First-principles data

Sb$_{2}$Se$_{2}$S (R3m); DFT (LDA); formation enthalpy: -0.27 eV/atom
ordered Hf$_{0.25}$Ti$_{0.75}$O$_{2}$ (C2/m); DFT-r2SCAN; formation enthalpy: -3.48 eV/atom
ordered Ge$_{0.5}$SiSn$_{0.5}$C (I$\bar{4}$m2); PET-MAD-S 1.6 (machine-learned potential); formation enthalpy: 0.41 eV/atom
Al$_{5}$Ni$_{4}$ (I4/mmm); SevenNet-l3i5 (machine-learned potential); formation enthalpy: -0.41 eV/atom
V6CrGe (Pm-3); SCAN; formation enthalpy: -0.22 eV/atom
C3H20N4S10 (Fmm2); rVV10; formation enthalpy: -0.22 eV/atom
MoP2 (C2/m); DFT-r2SCAN; formation enthalpy: -0.52 eV/atom
Sc5Ga3N8 (Cmmm); PET-OMat-S (machine-learned potential); formation enthalpy: -1.19 eV/atom
Ag2HgGeO4 (Ama2); DFT (LDA) (remark: doubtful: it includes the strain energy of another functional's geometry); formation enthalpy: -0.83 eV/atom
C$_{8}$H$_{6}$N$_{2}$O$_{2}$S$_{4}$ (P$\bar{1}$); PBEsol+D3(BJ) (remark: doubtful: it includes the strain energy of another functional's geometry); formation enthalpy: -0.21 eV/atom
Ti$_{2}$ZrSiGe$_{5}$ (C2); PET-OMAD-S (machine-learned potential); formation enthalpy: -0.54 eV/atom
In4HgS3 (P2/c); DFT (LDA) (remark: doubtful: it includes the strain energy of another functional's geometry); formation enthalpy: -0.57 eV/atom